Computed values

cubic GaAgFr$_{2}$F$_{6}$ [Fm$\bar{3}$m], -1.5% equibiaxial strain in (111); r2SCAN+D3(BJ)-ATM; energy relative to the unstrained cell: 1.915 meV/atom; mean in-plane stress, positive in tension: -1.174 GPa
KTl2InBr4 [P2/m], -2.4% biaxial strain in the (100) plane; DFT-PBEsol; energy relative to the unstrained cell: 2.071 meV/atom; mean in-plane stress, positive in tension: -0.397 GPa
GeSi7 [P3m1], -1.5% biaxial strain in the (10-10) plane; DFT-PBEsol; energy relative to the unstrained cell: 6.038 meV/atom; mean in-plane stress, positive in tension: -3.114 GPa
rhombohedral AlLaO$_{3}$ [R$\bar{3}$c], +1.6% strain applied along the [0001] axis; PET-OMAD-S (machine-learned potential); energy relative to the unstrained cell: 3.343 meV/atom; uniaxial stress, positive in tension: 5.584 GPa
triclinic InLiNa$_{2}$Br$_{2}$Cl$_{4}$ [P1], +0.8% strain applied along the [100] axis; DFT-r2SCAN; energy relative to the unstrained cell: 0.164 meV/atom; uniaxial stress, positive in tension: 0.249 GPa
trigonal Cd$_{4}$Mg$_{2}$S$_{3}$Se$_{3}$ [P3m1], -1% equibiaxial strain in (0001); PET-MAD-S 1.6 (machine-learned potential); energy relative to the unstrained cell: 1.412 meV/atom; mean in-plane stress, positive in tension: -0.878 GPa
hexagonal WN$_{2}$ [P$\bar{6}$m2], -2.4% equibiaxial strain in (10$\bar{1}$0); DFT-PBEsol; energy relative to the unstrained cell: 31.85 meV/atom; mean in-plane stress, positive in tension: -23.28 GPa
rhombohedral TiBaO$_{3}$ [R3m], +2.4% equibiaxial strain in (0001); rigid-ion Morse (force field) (remark: doubtful); energy relative to the unstrained cell: 16.32 meV/atom; mean in-plane stress, positive in tension: 8.146 GPa
triclinic BiLi$_{2}$RbBr$_{3}$Cl$_{3}$ [P1], +0.5% equibiaxial strain in (100); DFT-r2SCAN; energy relative to the unstrained cell: 0.117 meV/atom; mean in-plane stress, positive in tension: 0.114 GPa
zinc-blende CdS, +1.6% strain applied along the [111] axis; DFT-r2SCAN; energy relative to the unstrained cell: 1.391 meV/atom; uniaxial stress, positive in tension: 1.110 GPa
Si4C3Ge [I-42m], +1.6% uniaxial strain along [001], other dimensions held; PET-OMAD-S (machine-learned potential); energy relative to the unstrained cell: 2.663 meV/atom; uniaxial stress, positive in tension: 4.268 GPa
MgCd3SeTe3 [Pmm2], +2% uniaxial strain along [010]; optPBE-vdW; energy relative to the unstrained cell: 1.463 meV/atom; uniaxial stress, positive in tension: 0.715 GPa